orthorhombic KCl (No. 71), neutral V_K defect, in-plane strain: -1% biaxial, plane: (110), cell size: 32 atoms, μ_Cl at the Cl-rich limit / PBE+D3(BJ) (remark: doubtful: it includes the strain energy of another functional's geometry) / E_form: 1.29 eV